Simulation summary

AM05 predicts that HfCu2Rb2S4 (space group C222, #21) (remark: without LO-TO splitting) has an ω_max(Γ) of 388 cm⁻¹.
r2SCAN predicts that NaLiAg2HfS4 (space group P-42m) has a highest Γ-point phonon frequency of the simulation cell of 437.3 cm⁻¹ and a mixing energy relative to NaAg3HfS4 and NaLi3HfS4 in the P-43m structure of -6.674 meV/atom.
PBEsol gives NiRu2Mo (space group P-6m2, #187) (pressure: 3 GPa) a resistivity ρ at 300 K of 23.4 micro-ohm cm.
HSE06 gives CdZnGe2Sb4 (space group I-4) a volume per atom of 30.1 Å³/atom.
MACE-MPA-0+D3(BJ) (machine-learned potential) predicts that Zn3Mg2STe4 (space group R3m, #160) has a volume per atom of 28.3 Å³/atom.
M08-SO gives PtZrHfS6 (space group P3m1, #156) ((0001)-plane biaxial strain: +2.25%) a calculated minimum direct energy gap of 4.164 eV.
HSE06 predicts that SrAsH (space group P21/m) (-1.6% biaxial strain in the (010) plane) (remark: without LO-TO splitting) has an ω_max(Γ) of 1999 cm⁻¹.
r2SCAN+rVV10 predicts that NiRh2Ti (space group P4/mmm, #123) has a ΔE_f of -0.62 eV per atom.
PBEsol predicts that SnGe (space group P63mc, #186) (remark: metallic, and in good metals electrons carry most of the heat; the lattice part leaves out scattering by electrons, so may be too high) has a lowest zone-center optical phonon frequency (negative if imaginary) of 34.34 cm⁻¹, a κ_l,avg (300 K) of 24.77 W/m·K, a κ_lat ⊥ c at 300 K of 24.97 W/m·K, a κ_L along the c axis at 300 K of 24.39 W/m·K and an average κ_L at 300 K (isotopically pure) of 26.64 W/m·K.
SCAN+rVV10 predicts that Hf2NSe (space group P63/mmc, #194) has a calculated bandgap energy of 0.00 eV.
HSE06 predicts that Pt7AgGe2 (space group Cm, #8) has a ΔE_f of -0.30 eV per atom.
PBEsol gives Ba2CdAl2O6 (space group C2/m) a static k value of 25.0.